[DFT (r2SCAN)] Li2Zr3N4 [P-3m1]: average volume per atom = 13.5 Å^3/atom